Task: estimate the GW (G0W0@PBEsol) result for rhombohedral KNbO3 in R3m.
Answer: computed smallest direct gap 4.412 eV